* Ru2Al3 (space group No. 139), Br interstitial defect, P_Br2 = 1 bar, solid solution only, compounds not considered: PBEsol on rescaled r2SCAN geometries (remark: not checked against measurements; the small cell strains the interstitial, raising its energy) base-10 logarithm of the solid solubility of bromine at 100 °C in atoms per matrix atom -82.9, base-10 logarithm of the solid solubility of bromine at 400 °C in atoms per matrix atom -48.5, base-10 logarithm of the solid solubility of bromine at 800 °C in atoms per matrix atom -32.4